Simulation summary

HSE06 ΔSCF on r2SCAN geometries run on a-InGaZnO₄ model prepared by cooling at 270 K/ps, nearest metal to an H on metal at an O vacancy holding two H (charge 0) (remark: not checked against measurements; a learned potential made the glass; some sites include a lasting rearrangement of the glass) finished: Zn 2p core-level binding energy shift relative to the Zn average in the defect-free film (maximum over 5 sites where the atom is Zn) = 0.27 eV, site-to-site variation (1σ) in the Zn 2p core-level shift across the 5 sites where the atom in question is Zn = 0.09 eV